{"formula": "cubic Si", "sg": "Fd-3m", "case": "substitutional Be on the Si site at the 90° Shockley partial dislocation, Burgers vector 1/6⟨112⟩, line along ⟨110⟩, glide plane (111), core structure: glide set, with the double-period reconstruction, one defect per 15.4 Å of line", "xc": "r2SCAN", "d_min(Be–X) in bulk, X = any neighboring atom, charge state -2 [Å]": 2.21, "net charge on the beryllium atom from Löwdin population analysis, for the bulk defect with total charge -2 [e]": 1.36}